- c-boron nitride, (V_B + Mg_B) complex, charge -1, spin 1/2, about C1 symmetry, nucleus: B with 4 N at 1.53 to 1.58 Å, 1.53 Å from the atom with the most spin: DFT-HSE06 (remark: the ground state is unsure; in a test radical the isotropic part was over 25% off the all-electron value) principal ¹¹B hyperfine coupling constant of smallest magnitude -11.1 MHz, boron-11 HFC principal value (second largest in magnitude) -19.7 MHz, ¹¹B principal hyperfine component Azz (largest in magnitude) -20.5 MHz, part of the ¹¹B hyperfine constant a_iso due to core-electron spin polarization 1.44 MHz